[transition-state theory on optB88-vdW//r2SCAN+rVV10] amorphous HfO2 with 6.7 OH per nm², reaction C4H11O3Si* + H* → C4H10 + H2O3Si* at a full inhibitor layer of butyltrihydroxysilane (bound by Si(nBu)(OH)3 + OH* → SiC4H11O3* + H2O; 4.2 per nm²), 1.19 nm² cell (remark: r2SCAN+rVV10 missed its lab check on layers' densities and losses; a higher saddle may lie on the way; one patch of a glass that a learned potential made; other bonds change too; the loss may only thin the layer; with estimated vibrations): lg(r_net / s⁻¹) per site, competing pathways excluded, T = 150 °C = -18.3, lg(r_net / s⁻¹) per site, competing pathways excluded, T = 250 °C = -12.3, lg(r_net / s⁻¹) per site, competing pathways excluded, T = 350 °C = -8.2, lg(r_net / s⁻¹) per site, competing pathways excluded, T = 450 °C = -5.2